HSE06 gives substitutional manganese on the zirconium site (MnZr) in t-O<sub>2</sub>Zr (remark: this method missed its lab check on levels) a zero-phonon line energy E<sub>ZPL</sub> for capture of an electron by the defect with charge -1 of 3.07 eV, an E<sub>rel</sub> (e⁻ capture at q = -1) of 1.90 eV, a mean phonon energy of the q → q − 1 electron-capture transition with q = -1 of 60 meV, a lower bound on the HR factor for electron capture at charge -1 of 31.5, a classical barrier for nonradiative electron capture in the -1 charge state of 0.18 eV and a peak photon energy emitted if electron capture by the -1 charge state is radiative of 1.17 eV. ωB97M-V without VV10//ωB97X-D3(BJ) gives gaseous MgCpBr (name: bromo(cyclopentadienyl)magnesium) a permanent electric dipole moment of 3.02 D. BEEF-vdW on rescaled rev-vdW-DF2 geometries gives the NiSi(111) slab with one Al atom substituted at the Si site 0.3 Å below its Ni/Si-terminated surface (axis convention b < a < c) (remark: the same calculation in rev-vdW-DF2 missed its lab check on pure metals) a substitution energy E<sub>sub</sub> (Al on the Si site, elemental solid reference states) of -0.18 eV and an impurity segregation energy, E(this site) − E(same site type 4.9 Å deep) of -0.05 eV. transition-state theory on optB88-vdW//r²SCAN+rVV10 predicts that the reaction Hf(NMe2)4 → C8H23HfN4* + H* (by C-H scission; Hf(NMe2)4 = tetrakis(dimethylamido)hafnium) at a full inhibitor layer of acetylacetone (enol) (bound by Hacac → C5H7O2* + ½ H2; 2.4 per nm²) on bare platinum(111) (lateral cell area 1.67 nm², under 10 Pa of gas) (remark: not checked against measurements; with estimated vibrations) has a log10 of the rate constant from the adsorbed state in s⁻¹ at 250 °C of 7.7. ωB97M-V//ωB97X-D3(BJ) predicts that gaseous La(CF3)2 (name: bis(trifluoromethyl)lanthanum) (remark: not checked against measurements) has a vertical photodetachment energy of the anion in its rearranged form of 1.36 eV. PBEsol gives GeNi<sub>2</sub>Sr [P6<sub>3</sub>/mmc] (structure optimized with r2SCAN) a ρ₀λ product along a (constant mean free path approximation) of 7.42 ×10⁻¹⁶ Ω m², a ρ₀λ product along c (constant mean free path approximation) of 76.6 ×10⁻¹⁶ Ω m² and a resistivity scaling figure of merit ρλ (constant-λ approximation, from orientation-averaged σ) of 10.6 ×10⁻¹⁶ Ω m². ωB97M-V//r²SCAN+rVV10 gives tricarbonyl(trimethylenemethane)ruthenium adsorbed on a full inhibitor layer of pivalic acid (bound by tBuCOOH + OH* → C5H9O2* + H2O; 0.7 per nm²) on methylated amorphous SiO<sub>2</sub> with 2.8 Si-CH<sub>3</sub>/nm² and 1.4 OH/nm² (model of SiOCH) (1.45 nm² supercell) (remark: not checked against measurements; one patch of a glass that a learned potential made; the slab may have a lower form) an adsorption energy of the intact molecule, negative when bound of -0.59 eV. rev-vdW-DF2//r²SCAN+rVV10 predicts that RuAl(110) + 23.9 H/nm² (adsorbed on the bare surface) (1.00 nm² surface cell) (remark: r2SCAN+rVV10 missed its lab check on level shifts; r2SCAN+rVV10's magnetism here may be an artefact) has a surface work function of 4.79 eV and a work-function difference, modified minus unmodified surface of -0.14 eV. transition-state theory on r²SCAN+rVV10 (no better than guessing on published processes) predicts that the initial uptake of tricarbonyl(trimethylenemethane)ruthenium after the inhibitor butanethiol (100 Pa; a full layer wherever it stays) on Cu with native oxide, represented by Cu<sub>2</sub>O(100) bearing 5.6 bridging OH/nm², compared to a-SiO<sub>2</sub> bearing 4.1 OH/nm² (precursor gas at 10 Pa) (remark: this method missed its lab check on sticking probabilities; first steps on ideal surfaces, not a film's selectivity; one patch of a glass that a learned potential made; the reference surface relaxed to a lower form; the slab has a lower form; this approach missed its lab check on selectivity; uptake on oxidised Cu may be too low) has a decades of uptake selectivity, oxidised Cu over SiO<sub>2</sub>, at 150 °C of -64.8. r²SCAN + T-matrix and Boltzmann transport predicts that a substitutional hafnium impurity (HfGe) in Ge (zero net charge, vacancy-interstitial-type complex with hafnium off-center, concentration 1x10^20 cm^-3) (remark: this method missed its lab check; rough, as its electronic state depends on the k-points) has an average phonon-defect relaxation rate 1/τ at 0.5 THz, mass mismatch only of 0.025 ns⁻¹, an average phonon-defect relaxation rate 1/τ at 1 THz, mass mismatch only of 0.56 ns⁻¹, an average phonon-defect relaxation rate 1/τ at 1.5 THz, mass mismatch only of 7.1 ns⁻¹, an average phonon-defect relaxation rate 1/τ at 2 THz, mass mismatch only of 54 ns⁻¹, an average phonon-defect relaxation rate 1/τ at 3 THz, mass mismatch only of 21 ns⁻¹ and an average phonon-defect relaxation rate 1/τ at 4 THz, mass mismatch only of 8.2 ns⁻¹. CCSD(T)//ωB97X-D3(BJ) predicts that TeF<sub>2</sub>⁺ formation from gas-phase TeOF<sub>2</sub> (e⁻ + TeOF<sub>2</sub> → TeF<sub>2</sub>⁺ + O + 2e⁻) (remark: not checked against measurements) has a 0 K thermochemical threshold energy of 13.67 eV. PBEsol gives the perovskite phase of BaTiO<sub>3</sub> ((001) film clamped to the lattice of SrMoO3, space group Cm, pseudocubic axes a ≤ b, single domain at 0 K and fixed strain) (remark: the same calculation in r2SCAN+rVV10 missed its lab check; the cell is polar, so this may be a frozen ferroelectric's response) an orientationally averaged static dielectric constant of 104, a zero-frequency dielectric constant for E ⊥ film plane of 32.2, a static dielectric constant along a of 140, a static permittivity ε<sub>b</sub> of 140 and a c-axis static κ of 32.2. HSE06 on r²SCAN geometries gives a Zn atom (bonded to 4 O and 1 H; to 5 O without the defect; 1.78 Å from the defect) at interstitial H (charge -1; as H on metal; nearest metals Zn at 1.6 Å, Zn at 1.8 Å, In at 2.9 Å, Zn at 3.0 Å and In at 3.3 Å) in amorphous multicomponent oxide with In, Ga and Zn cations in a mole ratio of 1:1:4 (remark: such values missed their lab check; a learned potential made the glass; usually not the lowest form at this charge; the sign means little, as η is near 1) a ⁶⁷Zn quadrupole coupling C_Q (eQV_zz/h) of -17.1 MHz. PBEsol predicts that perovskite SrZrO3 with 4 Ba for Sr in 8 formula units (one quasi-random cell, stress-free, space group Pmm2, pseudocubic axes a ≤ b ≤ c) (remark: the same calculation in PBEsol on the r2SCAN+rVV10 structure missed its lab check) has an aa component of the electronic dielectric tensor of 4.79, an ε<sub>∞</sub> (E ∥ b) of 4.79 and an ε<sub>∞</sub> (E ∥ c) of 4.87. r2SCAN gives N on O's site next to N on O's site in InGaZnO4 [P2/m] (Ga and Zn ordered in rows, charge +1, Ci but nearly C2h symmetry, local vibrational mode: the highest of 3 found about its light atoms, mainly a stretch of N-N) (remark: its lab check passed, but had no case like this; the defect has a further local mode, which wasn't calculated) a harmonic isotopic shift on replacing both ¹⁴N atoms of the defect with ¹⁵N of -33.6 cm-1. HISS gives substitutional silver on the gallium site (AgGa) in β-Ga<sub>2</sub>O<sub>3</sub> (at the Ga site with 6 O neighbors (average distance 2.00 Å), spin moment 0 μB in the +2 charge state and 1 μB in the +1 charge state) (remark: this method missed its lab check) a double donor level (+2/+1) above E<sub>v</sub> of 0.65 eV and a double donor level (+2/+1) below E<sub>c</sub> of 4.74 eV.